MoZn₈ in I4/mmm, no. 139 | r2SCAN (remark: without LO-TO splitting) | highest Γ-point phonon frequency 202 cm^-1
Sc₂ZrTiAg₈ in I4/mmm, no. 139 | PET-OMat-S (machine-learned potential) (remark: without LO-TO splitting) | highest Γ-point phonon frequency 224 cm^-1
Ni₇Hg in Fm3̄m, no. 225 | HSE06 (remark: without LO-TO splitting) | highest Γ-point phonon frequency 283 cm^-1
TaVSi in Imma, no. 74 | PBEsol (remark: without LO-TO splitting) | highest Γ-point phonon frequency 531 cm^-1
SiGeO₄ in I4₁md, no. 109 | PBEsol (remark: without LO-TO splitting) | highest Γ-point phonon frequency 878 cm^-1
Mo₃Rh in Fm3̄m, no. 225 | r2SCAN (remark: without LO-TO splitting) | highest Γ-point phonon frequency 183 cm^-1
Sm₂ZnIn in P4/mmm, no. 123 | HSE06 (remark: doubtful: the cells may be in different spin or electronic states, so their differences needn't come from the stated change; without LO-TO splitting) | highest Γ-point phonon frequency 143 cm^-1
Cs₃CuF₆ in P1̄, no. 2, 6 GPa | HSE06 (remark: without LO-TO splitting) | highest Γ-point phonon frequency 548 cm^-1